Computed values

[r2SCAN+rVV10] Cs4Th3PuS8 [R-3m, rhombohedral]: volume = 30.2 Å³ per atom